DFT results

With DFT-LDA, we obtain for tetragonal K2CdSiTe4 (No. 121) (+2% (110) biaxial strain) a calculated electronic band gap of 1.1 eV.

Calculations on tetragonal Rb2CrCl2Br2 (No. 139) (ferromagnetic (001) planes stacked antiferromagnetically) with HSE yield a calculated electronic band gap of 0.0 eV.

Calculations on monoclinic Sc2Ga4AlInO12 (No. 5) (under uniaxial strain of +2% in the [100] direction) with MVS yield a calculated electronic band gap of 3.7 eV.

With AM05, we obtain for TiAl3-type Pd3In (No. 139) (under uniaxial strain of +3% in the [100] direction) a calculated electronic band gap of 0.0 eV.